[PBE0-1/3] ordered Hg0.5Cd0.5Se0.5Te0.5 (P-4m2), Pmm2 order with 33% unlike pairs: calculated band gap = 1.5 eV